DFT results

Compound & Symmetry & Case & Method & Remark & Result \\
\hline
indium(II) sulfide & No. 160 & 2D sheet, 1 ML & PET-MAD-S 1.6+D3(BJ) (machine-learned potential) & - & energy of cleavage 0.31 J/m² \\
La3YO6 & P3m1 & neutral O vacancy (site 4 of 6), 30-atom cell, from the pure elements & MACE-MPA-0 (machine-learned potential) & - & defect formation enthalpy ΔH$_{f}$ 5.85 eV \\
MgSnSSe & R3m & - & HSEsol & - & calculated band-gap energy 0.69 eV \\
H5As3O10 & P-1 & sheet, 2 layers & PBEsol+D3(BJ) & doubtful & directionally averaged hole effective mass (harmonic mean) 8.734 m_e \\
LiMg2Pt & Fm-3m & (110) surface, 9.0 Å film & DFT (PBE) & - & workfunction 3.84 eV \\
SnPtSSe$_{3}$ & No. 156 & substitutional phosphorus on the sulfur site, 1/4 substitution & SevenNet-0 (machine-learned potential) & doubtful: it includes the strain energy of another functional's geometry & energy of substitution 1.08 eV \\
MoSe2 & P63/mmc & Fe substituting for Mo, under -3% of biaxial strain in the (0001) plane, 1 in 8 & vdW-DF-C09 & - & maximum local spin moment 1.803 μ_B \\
LiP5 & Pna21 & - & HSE06 hybrid DFT & - & calculated widest gap in the density of states around E$_{F}$ 2.045 eV; calculated HOMO-LUMO gap 2.045 eV \\
HfCl4 & P2/c & - & r2SCAN+rVV10 & - & G$_{Hill}$ 8.27 GPa; modulus of elasticity (Hill average) 20.64 GPa \\
InGaSe2 & - & sheet & r2SCAN meta-GGA & doubtful & E$_{vac}$ − E$_{CBM}$ 4.10 eV \\
PbGeCSi & No. 160 & (11$\bar{2}$0) surface, thickness t = 3.8 Å & DFT (PBE) & - & E$_{vac}$ − E$_{CBM}$ 3.94 eV \\
Hf2ZrMoPb2 & C2/m & neutral Zr vacancy, 36-atom cell, from the pure elements & r2SCAN meta-GGA & - & defect formation enthalpy ΔH$_{f}$ 2.55 eV \\
wurtzite CdTe & P63mc & (10-10) surface, 15.9 Å film & DFT (PBEsol) & - & surface energy σ 0.24 J/m² \\
niobium monophosphide & No. 109 & (110) surface, thickness t = 5.9 Å & DFT (PBEsol) & - & mean NN distance 2.452 Å; distance between the top and bottom atomic planes of the slab 4.767 Å; minimum nearest-neighbour distance 2.363 Å \\
Hf$_{3}$SSe$_{5}$ & No. 156 & - & PBEsol0 & - & calculated widest gap in the density of states around E$_{F}$ 1.753 eV; calculated HOMO-LUMO gap 1.753 eV \\
orthorhombic lithium magnesium nitride & - & (001) surface, thickness t = 7.5 Å & DFT (PBE) & - & E$_{vac}$ − E$_{CBM}$ 2.54 eV \\